PET-MAD-S 1.6 (machine-learned potential) predicts that rhombohedral B4NP3 (R3m) has a G_VRH of 141.4 GPa, an E_Hill of 341.0 GPa, a C11 of 352.4 GPa, a C12 of 142.7 GPa, a C13 of 59.93 GPa and a C33 of 514.0 GPa.
DFT-PBEsol gives orthorhombic ordered Ta0.5Nb0.5P (Pmm2) a maximum first-shell bond length around niobium of 2.522 Å.
PBE+D3(BJ) predicts that NbMoSe3S (P3m1) has a density of states at the Fermi energy of 0.486 states/eV per atom.
vdW-DF-cx gives hexagonal ordered In0.5Ga0.5Te (P-6m2) a compression modulus of 30 GPa.